Simulation summary

LaLi3Pt2 (C2/m) | DFT (r2SCAN) | formation energy from the elements: -0.71 eV/atom
KV4O10 (Cmcm) | DFT (r2SCAN) | formation energy from the elements: -2.55 eV/atom
Cr2O11Ta2 (R-3m) | r²SCAN+U+rVV10 | formation energy from the elements: -2.26 eV/atom
Ag2BeGeS4 (I-4) | hybrid DFT (HSE06) | formation energy from the elements: -0.54 eV/atom